Calculated properties

At the r2SCAN+rVV10 level, a 5-atom Ti cluster on α-cristobalite SiO2(101) with 4.9 single silanols per nm² (remark: this method missed its lab check; reactions weren't searched for, so a lower one may exist) shows an energy of the configuration with broken surface bonds relative to the lowest-energy intact one of -5.56 eV.